DFT results

Compound  System  Theory  Remark  Result
CH<sub>3</sub>CH<sub>2</sub>CCHCHCHCH* → CH<sub>3</sub>CH<sub>2</sub>CCHCCHCH* + H* on Co/Si-terminated CoSi<sub>2</sub>(110)  -  harmonic transition-state theory on RPBE//rev-vdW-DF2  -  base-10 logarithm of the forward reaction rate constant in s⁻¹ at 200 °C 11.5; base-10 logarithm of the forward reaction rate constant in s⁻¹ at 300 °C 11.9; base-10 logarithm of the forward reaction rate constant in s⁻¹ at 400 °C 12.2; log10 of the reverse rate constant in s⁻¹ at 300 °C, per site at unit coverages 4.1
dissociation of adsorbed CHC into C2* and H* on Al-terminated ZrAl<sub>3</sub>(110) (D0₂₃ structure)  -  harmonic transition-state theory on r²SCAN+rVV10//rev-vdW-DF2  the same calculation in rev-vdW-DF2 missed its lab check on barriers  base-10 logarithm of the forward reaction rate constant in s⁻¹ at 200 °C 4.1; base-10 logarithm of the forward reaction rate constant in s⁻¹ at 300 °C 5.8; base-10 logarithm of the forward reaction rate constant in s⁻¹ at 400 °C 6.9; log10 of the reverse rate constant in s⁻¹ at 300 °C, per site at unit coverages 7.7
CH<sub>3</sub>O* dissociating to HCHO* + H* on Al/Cu-terminated θ-CuAl<sub>2</sub>(101)  -  harmonic transition-state theory on RPBE//rev-vdW-DF2  -  base-10 logarithm of the forward reaction rate constant in s⁻¹ at 200 °C -4.9; base-10 logarithm of the forward reaction rate constant in s⁻¹ at 300 °C -1.9; base-10 logarithm of the forward reaction rate constant in s⁻¹ at 400 °C 0.2; log10 of the reverse rate constant in s⁻¹ at 300 °C, per site at unit coverages 5.1
conversion of adsorbed Al(C₂H₅)₃Cl and adsorbed RuCl₃ into adsorbed Al(C₂H₅)₂Cl and adsorbed Ru(C₂H₅)Cl₃ on Al/Ru-terminated RuAl(110)  -  harmonic transition-state theory on RPBE//rev-vdW-DF2  a bond is so stretched that an adsorbate may be little more than its pieces; the barrier may be far too high, as the path may not begin at the reactant's lowest pose; no saddle, as the path falls straight to the products  log10(k<sub>f</sub>/s⁻¹) at 200 °C, per site at unit coverages 9.1; log10(k<sub>f</sub>/s⁻¹) at 300 °C, per site at unit coverages 9.6; log10(k<sub>f</sub>/s⁻¹) at 400 °C, per site at unit coverages 9.9
CH<sub>2</sub>CHNH<sub>2</sub>* dissociation to CHCHNH<sub>2</sub>* and H* on NiSi(010) with mixed Ni/Si termination (indexed with b < a < c)  -  harmonic transition-state theory on RPBE//rev-vdW-DF2  -  base-10 logarithm of the forward reaction rate constant in s⁻¹ at 200 °C -1.9; base-10 logarithm of the forward reaction rate constant in s⁻¹ at 300 °C 0.8; base-10 logarithm of the forward reaction rate constant in s⁻¹ at 400 °C 2.7; log10 of the reverse rate constant in s⁻¹ at 300 °C, per site at unit coverages 5.0; log10 of the reaction probability per gas-surface collision at 300 °C -7.1
cleavage of SiH<sub>3</sub>Cl* into SiH<sub>2</sub>Cl* and H* on CsCl-structured RuSi(110) with Ru/Si termination and 14.4 preadsorbed Si per nm²  surface cell area 0.97 nm²  harmonic transition-state theory on r²SCAN+rVV10//rev-vdW-DF2  the same calculation in rev-vdW-DF2 missed its lab check on clean surfaces' barriers  base-10 logarithm of the forward reaction rate constant in s⁻¹ at 200 °C 4.3; base-10 logarithm of the forward reaction rate constant in s⁻¹ at 300 °C 5.5; base-10 logarithm of the forward reaction rate constant in s⁻¹ at 400 °C 6.4; log10 of the reaction probability per gas-surface collision at 300 °C -7.0
the reaction Rh(acac)3* → Rh(acac)2* + acac* on Rh(211) precovered with 5.6 NH per nm²  1.78 nm² cell, acac: acetylacetonate  harmonic transition-state theory on optB88-vdW//rev-vdW-DF2  the same calculation in rev-vdW-DF2 missed its lab check on clean surfaces' barriers; DFT didn't follow the whole path; may be too fast, as any rise to the separated fragments isn't counted  base-10 logarithm of the forward reaction rate constant in s⁻¹ at 200 °C -1.7; base-10 logarithm of the forward reaction rate constant in s⁻¹ at 300 °C 0.6; base-10 logarithm of the forward reaction rate constant in s⁻¹ at 400 °C 2.3
reaction Ti(C6H6)2* → Ti(cyclo[CCHCHCHCHCH])(C6H6)* + H* on Si-terminated C54-TiSi2(111) precovered with 1.7 C6H6 per nm²  surface cell area 1.82 nm²  harmonic transition-state theory on r²SCAN+rVV10//rev-vdW-DF2  the same calculation in rev-vdW-DF2 missed its lab check on clean surfaces' barriers; the barrier may be too low, as DFT didn't follow the whole path; may be too fast, as any rise to the separated fragments isn't counted  base-10 logarithm of the forward reaction rate constant in s⁻¹ at 200 °C 7.3; base-10 logarithm of the forward reaction rate constant in s⁻¹ at 300 °C 8.1; base-10 logarithm of the forward reaction rate constant in s⁻¹ at 400 °C 8.7
elementary step CH<sub>3</sub>OH* + Br* ⟶ CH<sub>3</sub>O* + HBr* on Br-precovered Mo(321) at 6.3 Br per nm²  surface cell area 1.11 nm²  harmonic transition-state theory on optB88-vdW//rev-vdW-DF2  the same calculation in rev-vdW-DF2 missed its lab check on clean surfaces' barriers  log10(k<sub>f</sub>/s⁻¹) at 200 °C, per site at unit coverages 5.8; log10(k<sub>f</sub>/s⁻¹) at 300 °C, per site at unit coverages 7.0; log10(k<sub>f</sub>/s⁻¹) at 400 °C, per site at unit coverages 7.8; log10 of the reverse rate constant in s⁻¹ at 300 °C, per site at unit coverages 9.5
Si<sub>2</sub>Cl<sub>6</sub>* → SiCl<sub>2</sub>SiCl<sub>3</sub>* + Cl* on the Si-terminated Mo<sub>3</sub>Si(110) surface with 3.0 CO/nm² preadsorbed  surface cell area 1.35 nm²  harmonic transition-state theory on optB88-vdW//rev-vdW-DF2  the same calculation in rev-vdW-DF2 missed its lab check on clean surfaces' barriers; DFT didn't follow the whole path; may be too fast, as any rise to the separated fragments isn't counted  base-10 logarithm of the forward reaction rate constant in s⁻¹ at 200 °C 10.2; base-10 logarithm of the forward reaction rate constant in s⁻¹ at 300 °C 10.4; base-10 logarithm of the forward reaction rate constant in s⁻¹ at 400 °C 10.6
step in which adsorbed NiHCl and adsorbed H react to give adsorbed NiCl and adsorbed H<sub>2</sub> on Ni(111)  -  harmonic transition-state theory on rev-vdW-DF2  this method missed its lab check on barriers  log10(k<sub>f</sub>/s⁻¹) at 200 °C, per site at unit coverages 3.2; log10(k<sub>f</sub>/s⁻¹) at 300 °C, per site at unit coverages 5.1; log10(k<sub>f</sub>/s⁻¹) at 400 °C, per site at unit coverages 6.5; log10 of the reverse rate constant in s⁻¹ at 300 °C, per site at unit coverages 12.5
surface reaction Ta(CH<sub>3</sub>)<sub>2</sub>Cl<sub>2</sub>* → Ta(CH<sub>3</sub>)Cl<sub>2</sub>* + CH<sub>3</sub>* on the N termination of ε-phase TaN(10-11)  -  harmonic transition-state theory on optB88-vdW//rev-vdW-DF2  the same calculation in rev-vdW-DF2 missed its lab check on barriers; an earlier saddle may be higher  base-10 logarithm of the forward reaction rate constant in s⁻¹ at 200 °C 11.7; base-10 logarithm of the forward reaction rate constant in s⁻¹ at 300 °C 12.1; base-10 logarithm of the forward reaction rate constant in s⁻¹ at 400 °C 12.4; log10 of the reverse rate constant in s⁻¹ at 300 °C, per site at unit coverages 4.0